DFT results

crystal, symmetry, system, method, remark, result
"Ru(0001), with a quarter layer of O in hcp hollows (2×2) versus methylated amorphous SiO2 (a model of SiOCH), with 2.8 Si-CH3 and 1.4 OH per nm²", -, "initial uptake of bis(ethylcyclopentadienyl)ruthenium with no inhibitor, precursor pressure of 10 Pa", transition-state theory on rev-vdW-DF2//r2SCAN+rVV10 (no better than guessing on published processes), "this method missed its lab check on sticking probabilities; first steps on ideal surfaces, not a film's selectivity; one patch of a glass that a learned potential made; the limits are for a further step that takes 1 s or no time; the slab may have a lower form; this approach missed its lab check on selectivity; uptake on O-covered Ru may be too high; uptake on SiOCH may be too high", lower limit of log10 of the uptake rate on O-covered Ru over that on SiOCH (150 °C) 19.1; upper limit of log10 of the uptake rate on O-covered Ru over that on SiOCH (150 °C) 22
clean Ru(0001), -, "reaction Ru(chd)(CO)3 → C9H7O3Ru* + H* (by C-H scission; Ru(chd)(CO)3 = tricarbonyl(1,3-cyclohexadiene)ruthenium) at a full inhibitor layer of butanethiol (bound by BuSH → C4H9S* + ½ H2; 5.7 per nm²), 10 Pa gas pressure, 1.57 nm² cell", transition-state theory on rev-vdW-DF2//r2SCAN+rVV10, "not checked against measurements; from a constrained structure, not a true saddle; with estimated vibrations", log10 of the rate constant from the adsorbed state in s⁻¹ at 250 °C -46.6
N2 interstitial in amorphous InGaZnO4 with a low mass density of 4.75 g cm⁻³, -, "site adjoining a void, optimized at q = 0 to molecular N2, one N with no M–N bond, the other with a 2.37 Å bond to Zn, εF at the CBM, chemical potential from N2 gas", r2SCAN, a learned potential made the glass; not checked against measurements; without dispersion; one site in one model, formation energy at charge 0 -0.23 eV
"SiMe3(NMe2) adsorbed on a free monolayer of MoS2, with one top S in 16 missing", -, "not dissociated, surface concentration 0.72E14 cm-2", r2SCAN+rVV10, -, surface distortion energy 0.00 eV; adsorbate contribution to the deformation energy 0.02 eV; adsorbate-surface interaction energy relative to the deformed fragments -0.63 eV; adsorption energy contribution from nonlocal vdW correlation -0.45 eV
"ZrO2(-111) (monoclinic, clean surface)", -, "ordered monolayer of the thiol C2H6S (R-SH → RS* + H*, R = ethyl, H* on a surface anion), Γ = 4.51 molecules nm⁻², 2/cell", rev-vdW-DF2, "not checked against measurements; protons moved, so the layer isn't quite the equation's product", reaction energy per molecule relative to the uncoated surface and gas-phase molecules (negative = favorable) -1.21 eV; grafting energy per unit area from the vapour onto the ungrafted surface (negative = favourable) -5.4 eV/nm²
"lone zinc atom on a free-standing one-layer 1T-ZrS2 membrane with two S vacancies, one in each face and as near each other as possible", -, -, r2SCAN+rVV10, this method missed its lab check; the empty opening is metastable, "binding energy at the most stable site, relative to the free atom (positive = bound) 1.17 eV; penetration transition-state energy vs. free atom -0.27 eV; adsorption energy at the most stable site relative to bulk Zn, negative if more stable than the bulk 0.52 eV; transition-state energy for passing through the sheet, relative to bulk Zn 1.42 eV; lowest-energy-site energy with respect to an adatom on the pristine monolayer -0.84 eV; energy relative to an adatom on the pristine sheet at the transition state for passing through 0.06 eV"
amorphous InGaZnO_x (In/Ga/Zn molar ratio 2/1/1), -, "O atom (bonded to 3 In; 3.49 Å from the defect) at an O vacancy (charge 0; the missing O was bonded to 2 In and 1 Ga; nearest metals In at 1.6 Å, In at 1.8 Å, In at 2.7 Å, Ga at 2.8 Å and Ga at 3.4 Å)", LAK on r2SCAN geometries, such values missed their lab check; a learned potential made the glass, C_Q(¹⁷O) 3.91 MHz
V_O containing one H in amorphous In_3Ga_1Zn_1O_x, -, averaged over sites, HSE06 (relaxed in HSE06), "a learned potential made the glass; not checked against measurements; the RPA puts such levels lower in energy; leaves out sites that trap nothing, so probably too deep for the whole film; some of its traps are shallow in r2SCAN, and may ionise in a larger cell", "(+/−) thermodynamic transition level below the conduction band edge -0.99 eV; E_CBM − ε(+1/-1), with any energy-lowering hop made in each charge state -1.11 eV"
otherwise H-covered Si(001)-2×1, -, "band of the antisymmetric deformation of SiH3 bonded to Si (mixed with the antisymmetric deformation of SiH3 bonded to Ge; 2 modes per cell) at the reacting site after the step Si2H6(g) → SiH3* + SiH3* (at the two atoms of one dimer (bare Si and bare Ge)), 2.4 nm² cell", PBEsol, "not checked against measurements; the product may have lower forms; rough, from few k-points", "IIR per cell (in-plane, x + y) 170 km/mol"
alpha-BeO, -, "Mg on the Be site, defect conc. 1E20/cm³, charge 0", PBEsol (partly with r2SCAN force constants) + T-matrix and Boltzmann transport, the same calculation in r2SCAN missed its lab check, mean rate of pure mass-difference scattering of phonons by defects at 3 THz 0.17 ns⁻¹; mean rate of pure mass-difference scattering of phonons by defects at 4 THz 0.61 ns⁻¹; mean rate of pure mass-difference scattering of phonons by defects at 6 THz 4.8 ns⁻¹; mean rate of pure mass-difference scattering of phonons by defects at 8 THz 31 ns⁻¹; mean rate of pure mass-difference scattering of phonons by defects at 12 THz 41 ns⁻¹; mean rate of pure mass-difference scattering of phonons by defects at 16 THz 65 ns⁻¹
RhH(CO)2* + H* → Rh(CO)2* + H2* on Rh(111), -, -, optB88-vdW//rev-vdW-DF2, this method puts whole depositions too far uphill, reaction energy for separately adsorbed reactants and products 0.42 eV
gaseous MoF4(OH)⁻, -, "triplet, anion of: tetrafluoro(hydroxo)molybdenum", ωB97X-D3(BJ), -, highest Hirshfeld-partitioned spin population at a single F center 0.11; OH ligand Hirshfeld spin population 0.04
InAl7N8, Cm, "As on N's site, an ordered alloy, on the 2a site with 4 Al neighbours at a mean 1.94 Å", DD-RSH-CAM, -, (2+/+) thermodynamic transition level above the valence band edge 1.07 eV; (2+/+) thermodynamic transition level below the conduction band edge 4.15 eV; (+/0) thermodynamic transition level above the valence band edge 1.58 eV; (+/0) thermodynamic transition level below the conduction band edge 3.64 eV
solid Ir, Fm-3m, etch reaction Ir(s) + 3 Hacac(g) → Ir(acac)3(g) + 1.5 H2(g), rev-vdW-DF2//r2SCAN+rVV10, only r2SCAN+rVV10 has a lab check's verdict, overall reaction energy per atom removed 1.38 eV
Al3YN4, Cm, "C on the Al site, chemically ordered alloy, 2a site, 4 N neighbors, mean bond length 1.96 Å", DD-RSH-CAM, a further charge may be stable; this method missed its lab check, q_max (stable charge states) 1 e; lowest stable defect charge state -1 e
NiAl, Pm-3m, "Na migration by the vacancy mechanism, on Ni's site, paired with a vacancy of Ni", r2SCAN, -, local magnetic moment on Na in the transition state 0.0 Bohr magnetons; relaxation volume ΔV_rel at the transition state 14.3 Å3; shortest Na–Al separation in the transition-state geometry 2.59 Å; shortest Na–Ni separation in the transition-state geometry 2.79 Å
clean Si0.5Ge0.5(100)-p(2×2) with buckled dimers, -, "C atom (in C2H6Al; bonded to 3 H and Al) of reacted AlMe3 (split into C2H6Al (on Ge and Si) and CH3 (on Si)), adsorbate coverage of 0.82 per nm²", HSE06 ΔSCF on r2SCAN+rVV10 geometries, "its lab check passed, but had no case like this; one random arrangement of the alloy; other products may be lower", "C 1s core ionization energy (relative to the vacuum level of the surface with no adsorbate, calibrated using one experimental peak) 288.77 eV"
wurtzite AlN, P63mc, "Os on Al's site, in its lowest form at each charge", HSE06, not checked against measurements, "relaxation volume in charge state 0 4.4 Å3; dE_f/dε for biaxial strain in the (001) plane, tension positive, q = 0 -196 meV/%; strain sensitivity of the defect formation energy under [100] uniaxial tensile stress, signed minimum over orientations (q = 0) -88 meV/%; strain sensitivity of the defect formation energy under [100] uniaxial tensile stress, signed maximum over orientations (q = 0) -33 meV/%"
wurtzite GaN with 16.7% B on the cation sublattice, -, "stress-free, one Ga40B8N48 SQS, homogeneous ferroelectric reversal along the path through the layered-hexagonal nonpolar reference", r2SCAN+rVV10, -, transition-state cell volume normalised by the number of cation sites 21.74 Å3; c/a ratio at the saddle point 1.650; calculated band gap (at the transition state) 2.0 eV
Ag substituting for Si at the (112)[1-10] symmetric tilt grain boundary in C11b MoSi2, -, 1.22 solute atoms per nm², r2SCAN, -, d_min(Ag-Si) 2.38 Å; d_min(Ag-Mo) 2.68 Å; QTAIM (Bader) atomic charge of the Ag solute -0.28 e; normal expansion relative to the clean grain boundary 0.02 Å
CCHCHO* + O* → CCHCO* + OH* on Cu(111), -, -, optB88-vdW//rev-vdW-DF2, not checked against measurements, reaction energy for separately adsorbed reactants and products 0.29 eV
α-Al2O3, R-3c, "interstitial O next to interstitial O, charge 0, C2 symmetry, further mode above the host's phonon bands: the only one, largest on an O with 4 Al as neighbours", r2SCAN, the structure may be metastable in r2SCAN, harmonic vibrational wavenumber 895 cm-1
the gas-phase dissociation SiHBrI⁻ → SiBrI + H⁻, -, -, ωB97M-V//ωB97X-D3(BJ), not checked against measurements, dissociation energy at 0 K 3.96 eV
"Sb-doped SiGe (F-43m, 6.25% of Ge sites substituted, 1.5×10²¹ cm⁻³)", -, "ordered-alloy model without spin-orbit coupling, periodic arrangement of neutral dopant atoms, undoped bulk r2SCAN cell dimensions", HSE06 on r2SCAN geometries, this method missed its lab check, calculated change in Eg on adding as many electrons to the undoped host in jellium -0.057 eV
scission of chemisorbed Co(CH2CHCH) into adsorbed Co and adsorbed CH2CHCH on Al/Co-terminated CoAl(110), -, -, harmonic transition-state theory on rev-vdW-DF2, this method missed its lab check on barriers; the program warned about an electronic state, "log10 k_fwd (s⁻¹) at 200 °C 9.0; log10 k_fwd (s⁻¹) at 300 °C 9.6; log10 k_fwd (s⁻¹) at 400 °C 10.1; log10 of the reverse rate coefficient in s⁻¹ per surface site at 300 °C, for unit coverages of the reacting species 8.9"
the reaction Cu(hfac)2* → Cu(CF3C(O)CC(CF3)O)(hfac)* + H* on Al-terminated θ-CuAl2(001) precovered with 15.9 Al per nm², -, "1.83 nm² cell, hfac: hexafluoroacetylacetonate", RPBE//rev-vdW-DF2, "it may split as it lands; only an estimate, as no saddle converged", Ea from the adsorbed reactant 2.40 eV
W-doped Σ11(332)[1-10] symmetric tilt grain boundary in bcc Mo, -, solute coverage 1.07 atoms/nm², RPBE, the same calculation in r2SCAN missed its lab check; the solute's site lies off the boundary plane, "impurity segregation energy at its preferred segregation site, relative to its preferred site in bulk molybdenum (negative if bound) 0.01 eV"
monoclinic HfO2, P21/c, "H–Si defect pair (H_i–Si_Hf), charge +1, C1 symmetry, local vibrational mode: the 3rd highest of 6, mainly a stretch of O-Si", RPBE at r2SCAN's lattice, "its lab check passed, but had no case like this", harmonic vibrational wavenumber 918 cm-1
pristine NiSi(010) in the Pnma setting with b as the smallest lattice parameter, -, "surface Si atom (bonded to 4 Ni and Si, and to C of the adsorbate; level with the adsorbate-free surface's top heavy atom) beside intact adsorbed COS, adsorbate coverage of 0.89 per nm²", r2SCAN on r2SCAN+rVV10 geometries, "the thin slab distorts; the surface is metastable, as it has a lower form", "Bader charge on Si in the ground state 0.91 e; final-state Bader charge of Si, including the core-hole charge 0.07 e"
Si–Br bond rupture in liquid water by H2O attack on SiH(SiH3)2–Br (a model cluster for halogen-etched Si), -, "3 additional explicit water molecules, pure water, direct pathway without an adduct, not the lowest path found", r2SCAN-D4/SMD//B3LYP-D4, "this method missed its lab check; rough, as a constrained structure stands in for a saddle", largest free energy barrier at 25 °C measured from the reactants or any preceding minimum 27.2 kJ mol⁻¹
H interstitial in an amorphous In-Zn mixed oxide (In:Zn = 1:2 by moles of metal), -, "N = 156 atoms, sample 4", HISS + transition-state theory with r2SCAN prefactors, "a learned potential made the glass; the activation energy is too high, to judge by measurements", "log₁₀ Dq (cm² s⁻¹), q = +1, at 100 °C -17.5; log₁₀ Dq (cm² s⁻¹), q = +1, at 200 °C -14.0; log₁₀ Dq (cm² s⁻¹), q = +1, at 300 °C -11.7; log₁₀ Dq (cm² s⁻¹), q = +1, at 400 °C -10.1"
polar Pca2₁ phase of ZrO2 with 6.25 cat.% Ti, -, "(001) thin film under -2% biaxial strain, one quasirandom Zr30Ti2O64 supercell", LDA, not checked against measurements, "mean static relative permittivity at constant strain 24.6; out-of-plane static relative permittivity of the film, strain-clamped 26.2; direction-averaged optical permittivity 5.65; static dielectric tensor component ε11 at fixed strain, with 1 along the long axis a 21.2; ε22^S (static) 26.3; static k value along the polar c axis at fixed strain 26.2"